With TASK, we obtain for an O vacancy with added 2 H near the interface of amorphous SiO2 on amorphous InGaZnO4 (model 2) (2.3 Å into the amorphous InGaZnO4 from interface 1) (remark: one site in one model; shallow levels aren't counted; the passivant doesn't stay bonded at the defect; the defect moves or rebonds away from this site; its depth differs with its charge) a q(EF = E_VBM), a-InGaZnO4 of 4 e and a defect charge state with the Fermi level at the conduction band edge of amorphous InGaZnO4 of 0.00 e.

With TASK, we obtain for nitrogen on the oxygen site near the interface of a-Al2O3 on a-InGaZnO4 (6.5 Å into the amorphous InGaZnO4 from interface 1) (remark: one site in one model; shallow levels aren't counted; includes a wider rearrangement of the stack) a q(EF = E_VBM), a-InGaZnO4 of 4 e and a defect charge state with the Fermi level at the conduction band edge of amorphous InGaZnO4 of -1 e.